| compound | symmetry | functional | V/N [Å^3/atom] |
|---|---|---|---|
| RbInF4·2H2O | C2/c, monoclinic | DFT-r2SCAN | 12.5 |